Calculated properties

KLYF (#14) by r2SCAN meta-GGA → calculated band gap 8.19 eV
CsMgFeTe₃ (#63) by HSE06 hybrid DFT → E_form -0.78 eV atom⁻¹
barium hexafluorozirconate (#225) by r2SCAN meta-GGA → crystallographic density Dx 2.90 g/cm3, E_hull (compound itself excluded from the hull) 82 meV per atom, cohesive energy (E_coh) 5.72 eV atom⁻¹
stannite-type CZGS by DD-r2SCANH with spin-orbit coupling → calculated band gap 1.60 eV [experiment: band gap = 2.25 eV (stannite, 300 K, direct)]
Rb₃Fe₂O₅ (#8) by r2SCAN+U (remark: the magnetic order is undecided) → maximum on-site magnetic moment 3.55 μB, saturation magnetization 0.00 T, lowest energy among non-FM spin configurations, referenced to FM -137.6 meV per magnetic atom
RbZnSb (#194) by DFT (PBE) → V/N 34.8 Å^3/atom
rubidium hexafluorotitanate (#186) by r2SCAN meta-GGA → calculated band gap 5.59 eV
PaTaN3 (Cmcm), wavelength: 633, thickness: 10 by r2SCAN, from the optical spectrum → Drude plasma frequency 2.54 eV
Ag₂RaGeTe₄ (#23) by HSE06 hybrid DFT → calculated smallest direct gap 0.14 eV
ScAl₂P₃ (#36) by r2SCANh → E_form -0.88 eV atom⁻¹
KMgSn (#129) by DFT (PBE) → E_form -0.20 eV atom⁻¹
Cs₂LiYF₆ (#225) by r2SCAN0 → net magnetic moment μ 0.00 μB/atom
Bi₂NiTiO₆ (#7) by r2SCAN+U → crystallographic density Dx 8.22 g/cm3, E_hull (compound itself excluded from the hull) 24 meV per atom
Ba₃(AsO₄)As (#160) by r2SCAN+rVV10 → crystallographic density Dx 5.33 g/cm3, E_hull (compound itself excluded from the hull) 224 meV per atom, cohesive energy (E_coh) 4.80 eV atom⁻¹
NaSc2O4H (P-3m1) by r2SCAN meta-GGA → net magnetic moment μ 0.00 μB/atom
KYMo₂O₈ (#89) by r2SCAN meta-GGA → net magnetic moment μ 0.00 μB/atom
titanium ditelluride (#166) by r2SCAN+rVV10 → E_form -0.82 eV atom⁻¹ [experiment: TiTe2 (P-3m1): formation enthalpy = -50.9 kcal/mol, or -0.736 eV/atom]
KCoTaCl₇ (#131) by r2SCAN+rVV10 → E_form -1.55 eV atom⁻¹
B₂P₃ (#8) by r2SCAN+rVV10 → V/N 13.3 Å^3/atom
Nb₃Mo₃AlSn (#146) by r2SCAN meta-GGA → net magnetic moment μ 0.00 μB/atom
K₂TiTeO₆ (#146) by DFT (PBE) → calculated smallest direct gap 2.27 eV
HfMn₆Sn₅Sb (#187) by r2SCAN meta-GGA → E_form -0.10 eV atom⁻¹
nickel perrhenate (#147) by DFT (PBE) → V/N 17.3 Å^3/atom
LiSiON (#31) by HSE06 hybrid DFT → calculated smallest direct gap 6.90 eV
Na₄Ir₅Pd₃B₈ (#3) by r2SCAN meta-GGA → cohesive energy (E_coh) 5.40 eV atom⁻¹, DOS at the Fermi level 0.229 per eV per atom
Mn₃AuN (111) (#221) by r2SCAN meta-GGA → surface energy 1.86 J/m²
K2LiYSb2 (P-4m2) by HSE06 hybrid DFT → calculated smallest direct gap 2.34 eV
ThC₂Cl₂ (#59) by HSE06 hybrid DFT → calculated smallest direct gap 3.33 eV
TiVNiZn (#216) by r2SCAN meta-GGA → E_form -0.25 eV atom⁻¹
manganese sulphate (#141) by PBE0 → PBE0 band gap 7.50 eV
Na₂AgBr₃ (#164) by optB86b-vdW → V/N 25.4 Å^3/atom
BaCo₂O₄ (#5) by r2SCAN+U → maximum on-site magnetic moment 2.72 μB, saturation magnetization 0.00 T, lowest energy among non-FM spin configurations, referenced to FM -243 meV per magnetic atom